[HSE06] HCrO2 [Cc], neutral missing H atom, 32-atom cell, chemical potentials of the pure elements (remark: doubtful: it includes the strain energy of another functional's geometry): E_form = 2.47 eV
[LDA] Zr8C4O3 [C2/m], neutral H interstitial, 30-atom cell, from the pure elements (remark: doubtful: it includes the strain energy of another functional's geometry): E_form = -0.89 eV
[r2SCAN-L] Zr4GaC2 [Cmcm], neutral Zr vacancy (4-fold site), 42-atom cell, from the pure elements (remark: doubtful: it includes the strain energy of another functional's geometry): E_form = 5.89 eV
[HSE06] Ca2YCu9 [C2/m], neutral missing Ca atom, 36-atom cell, chemical potentials of the pure elements (remark: doubtful: it includes the strain energy of another functional's geometry): E_form = 0.33 eV